Crystal, Space group, Case, Method, Remark, Result
Mg3ZnO4, C2/m, (001)-plane biaxial strain: +0.5%, rigid-ion Morse (force field), -, E(ε) − E(0) 0.488 meV atom⁻¹; mean in-plane stress (negative in compression) 1.652 GPa
W2MoO9, Cmmm, -2.4% uniaxial strain along [010], PET-OMAD-S (machine-learned potential), -, E(ε) − E(0) 9.458 meV atom⁻¹; uniaxial stress σ (positive in tension) -8.424 GPa
Hf2TiMoSi4, Pm, "+2% equibiaxial strain in (001), other strain components zero", r2SCAN, doubtful, E(ε) − E(0) 14.95 meV atom⁻¹
LiSrGaP2, I-4m2, under uniaxial strain of -2% in the [110] direction, PBEsol, -, E(ε) − E(0) 2.091 meV atom⁻¹; uniaxial stress σ (positive in tension) -1.710 GPa